DFT results

| compound | space group | case | experimental value | functional | remark | result |
|---|---|---|---|---|---|---|
| BaGa2O4 | Ama2 | - | - | r²SCAN | - | average high-frequency dielectric constant 3.225; directionally averaged long-wavelength refractive index 1.796 |
| Li₂HgBr₂I₂ | P1, no. 1 | - | - | PET-OMat-S (machine-learned potential) | - | G_Hill 5.46 GPa; VRH Young's modulus 14.14 GPa; Poisson's ratio ν_H in the Hill approximation 0.294; polycrystalline longitudinal sound velocity 2.095 km s⁻¹; shear sound speed (polycrystalline) 1.131 km s⁻¹; Debye temperature from elastic constants 115.0 K |
| In₂Al₂N₃Sb | Cm, no. 8 | - | - | HISS+SOC | - | average DOS within approximately ±0.2 eV of the Fermi level 0.085 states/eV per atom |
| CuAgZnSiTe₄ | I4̄, no. 82 | - | - | HSE | - | highest Γ-point phonon frequency of the simulation cell 356.7 cm^-1; energy relative to the composition-weighted average of Cu₂ZnSiTe₄ and Ag₂ZnSiTe₄ in their I4̄2m forms 4.642 meV per atom |
| KNa₂Sb | Fm3̄m, no. 225 | -1.6% biaxial strain in the (001) plane | KNa2Sb (cubic, AlCu2Mn type, Fm-3m): band gap 1.0 eV (p-type) | DFT-LDA | - | calculated lowest direct bandgap 0.976 eV |
| MgGa₂Te₄ | I4̄, no. 82 | - | - | r²SCAN | - | E_f -0.60 eV atom⁻¹ |
| AgSn2Te3 | Immm | +2% uniaxial strain along [010] | - | r²SCAN | - | lattice parameter along the a axis 4.347 Å; lattice parameter b 6.280 Å; cell parameter along the c axis 12.99 Å; ρ 6.820 g/cm³; average distance from each atom to its closest neighbor 3.052 Å; shortest Ag–neighbor distance in the first coordination shell 3.007 Å |
| Ti₃Ta₃C₄Si₂ | P3m1, no. 156 | - | - | HSE | - | average DOS within approximately ±0.4 eV of the Fermi level 0.293 states/eV per atom |
| Co₂B | I4/mcm, no. 140 | - | saturation moment per atom 0.507 μB (Al2Cu type, bulk magnetic measurements) | GGA-PBEsol | - | net magnetization 0.60 μB per atom |
| LaYAuGe | Amm2, no. 38 | - | - | mBEEF | - | E_f -0.97 eV atom⁻¹ |
| chalcopyrite-type ZnGeP₂ | - | +3.38% shear strain between [100] and [001] | unstrained ZnGeP2 (I-42d): band gap 2.2 eV | HSE | - | calculated VBM–CBM gap 1.72 eV |
| BaIrF₆ | R3̄m, no. 166 | - | - | DFT-LDA | - | net magnetization 0.12 μB per atom |
| Sn2O3 | P21/c | -2.25% biaxial strain in the (001) plane, other dimensions held | - | r2SCAN+D3(BJ) | - | calculated VBM–CBM gap 1.65 eV |
| Mg₂Y₂AgAu₃ | I4mm, no. 107 | - | - | HSE | without LO-TO splitting | maximum zone-center phonon frequency (no LO-TO splitting) 224 cm^-1 |
| Al₅P₂As₂Sb | Imm2, no. 44 | - | - | PET-OMAD-S (machine-learned potential) | - | E_f -0.40 eV atom⁻¹ |
| MnRh2Al3 | P4/mmm | -1.5% biaxial strain in the (001) plane | - | HSE | - | lowest zone-center optical phonon frequency (negative if imaginary) 113.5 cm^-1 |
| MgSiAs₂ | Pna2₁, no. 33 | - | - | PET-MAD-S 1.6 (machine-learned potential) | - | lowest zone-center optical phonon frequency (negative if imaginary) 65.42 cm^-1 |
| SrLa₂Hg₃ | P4/mmm, no. 123 | - | - | HSE | - | E_f -0.59 eV atom⁻¹ |
| MgCu₂Zn₃ | Cmmm, no. 65 | - | - | OFR2 | - | average DOS within approximately ±0.4 eV of the Fermi level 0.287 states/eV per atom |
| P₂SSe₂ | C2/m, no. 12 | - | - | rVV10 | doubtful: the gap is so narrow that the bands may be inverted | hole effective mass (harmonic mean over directions) 0.336 m_e |
| CdBi₂SiN₄ | I4̄2m, no. 121 | at 10 GPa | - | rSCAN | - | average DOS within approximately ±0.2 eV of the Fermi level 0.075 states/eV per atom |
| Cd₃Zn₂SeS₃Te | Cm, no. 8 | - | - | optB88-vdW | doubtful: the gap is so narrow that the bands may be inverted | hole effective mass (harmonic mean over directions) 0.547 m_e |
| TiPtNiZn | I4̄m2, no. 119 | -2.25% uniaxial strain along [100] | - | DFT-LDA | - | calculated VBM–CBM gap 0.00 eV |
| Ga₂Al₂AsSb₃ | P3m1, no. 156 | -1% biaxial strain in the (11-20) plane | - | r²SCAN | - | lowest zone-center optical phonon frequency (negative if imaginary) 40.77 cm^-1 |
| Ba₂SeH₂ | I4/mmm, no. 139 | -0.5% biaxial strain in the (100) plane | - | GGA-PBEsol | - | strain energy per atom 0.306 meV per atom; direction-averaged in-plane stress σ_ip (positive for tension) -0.425 GPa |
| In₃AlSb₃As | Pmm2, no. 25 | - | - | GGA-PBEsol | - | V/N 31.4 Å³ per atom |
| VPd3 | Pm-3m | +1.6% biaxial strain in the (111) plane | - | MEAM (force field) | not the ground state; without LO-TO splitting | maximum zone-center phonon frequency (no LO-TO splitting) 261 cm^-1 |
| IBrCl₂ | Cm, no. 8 | - | - | DFT-LDA | - | V/N 30.4 Å³ per atom |
| Fr₂CsH₃ | I4/mmm, no. 139 | on the lattice of Fr2RbH3 | - | r²SCAN | without LO-TO splitting | maximum zone-center phonon frequency (no LO-TO splitting) 618 cm^-1 |
| Ti₂CoP | Amm2, no. 38 | - | - | GGA-PBEsol | - | lowest zone-center optical phonon frequency (negative if imaginary) 146.6 cm^-1 |
| MgGa₃O | Pm3̄m, no. 221 | - | - | HSE | - | average DOS within approximately ±0.2 eV of the Fermi level 0.294 states/eV per atom |
| Si₃Ge₁₁ | R3m, no. 160 | - | - | r²SCAN | without LO-TO splitting | maximum zone-center phonon frequency (no LO-TO splitting) 405 cm^-1 |